Calculated properties

Calculations on BaPtGaSnGe (Aem2) with DFT-PBEsol yield a DOS within ~0.4 eV of E_F of 0.353 states/eV per atom, a G_VRH of 38.88 GPa, an isotropic Young's modulus in the Voigt–Reuss–Hill (VRH) scheme of 99.44 GPa, a Poisson's ratio (Voigt–Reuss–Hill average) of 0.279, a longitudinal sound velocity v_l (polycrystalline) of 3.836 km s⁻¹ and a S-wave velocity of the polycrystalline material of 2.124 km s⁻¹. With DFT-r2SCAN, we obtain for substitutional Pb on the Co site in D019 MoCo3 (on 1 of 18 sublattice sites) (remark: doubtful) a DOS within ~0.4 eV of E_F of 0.807 states/eV per atom, a spin polarization ratio near the Fermi energy of 6.87 %, a net spin magnetisation per cell of 9.426 μ_B and a maximum local spin moment of 1.193 μ_B. With DFT-r2SCAN, we obtain for substitutional Sb on the Si site in UOs2Si2 (Fmmm) (on 1 of 16 sublattice sites) a DOS within ~0.4 eV of E_F of 0.576 states/eV per atom, a net spin magnetisation per cell of 0.057 μ_B and a maximum local spin moment of 2.197 μ_B. Calculations on YHfB4 (P-3m1) with r2SCAN+SOC yield a DOS within ~0.4 eV of E_F of 0.214 states/eV per atom.